{"compound": "hexagonal La2O3", "space_group": "P-3m1", "system": "O_{i}-Ge_{La}", "method": "DFT-HSE06", "remark": "the host may rearrange around O_i(+2)", "E_b (positive if bound) for Ge_{La} (q = +1) + O_{i} (q = +2) → (Ge_{La}-O_{i}) (q = +3) [eV]": -0.04}
{"compound": "α-Al2O3", "system": "O_{i}-C_{Al}", "method": "DFT-HSE06", "remark": "C_Al–O_i(-7) is lower with its parts further apart; the host may rearrange around C_Al–O_i(-7); some electrons of C_Al–O_i(-7) may be the host's own; C_Al–O_i(-7) may not be converged", "μ_spin(q = -7) [μB]": 0}